First-principles data

BaScInWO₆ in No. 216
functional: the Bethe-Salpeter equation (on r2SCAN's bands, from G0W0's gap)
calculated lowest dipole-allowed excitonic transition energy (using the G_0W_0 gap): 2.18 eV

ordered ZrSe₀.₂₅S₀.₇₅ in No. 187
functional: r2SCAN
net magnetization: 0.0 μ_B/atom

TlAlSiO₄ in No. 62, temperature: 300
functional: Boltzmann equation in r2SCAN
average frequency-normalised phonon broadening at 300 K at the r2SCAN level: 20.8 %

Mn₇Ni₄Al₅ in No. 99
functional: r2SCAN
calculated band-gap energy: 0.0 eV